Calculated properties

According to a mean-field microkinetic model on r²SCAN+rVV10//rev-vdW-DF2 (worse than guessing on published processes), the thermal ALD cycle Ni(CH2CHCH2)2 / purge / NH3 / purge for Ni on Ni(111) (doses: 10 Pa for 2 s then 100 Pa for 10 s, with 5 s purges) (remark: this model missed its lab check; the model has no sink for the precursor's carbon, so any that stays limits growth; saturation is unsure, as dense layers rebuild the surface; unlimited, CVD-like growth from an endless supply of gas, with solid C favoured) has a net growth per cycle of nickel at a deposition temperature of 300 °C of 0.68 atoms/nm² and a net growth per cycle of nickel at a deposition temperature of 400 °C of 4.1 atoms/nm².